DFT results

monoclinic Ti6SiC2N2 in C2/m by GGA-PBEsol → energy of formation -1.06 eV per atom
Co4Pt5Zn in P4/mmm, (110) surface, 5.7 Å film by HSE (remark: doubtful: the run may have ended in a false, metastable or unconverged electronic or spin state) → work function 4.88 eV
rhombohedral Ti3Mo3Al2 in R32, (10-10)-oriented surface, 10.2 Å slab by EAM (force field) → surface energy 1.41 J/m²
monoclinic Sc4N2Se3 in C2/m, neutral Sc vacancy (VSc) (11-fold site), 27-site supercell by HSE (remark: doubtful: the moment doesn't fit the electron count, so bands are partly filled on this k-mesh) → calculated widest gap near the Fermi level 0.929 eV, calculated gap between filled and empty levels 0.000 eV, net spin moment of the cell 1.25 μB, largest spin moment on one atom 0.542 μB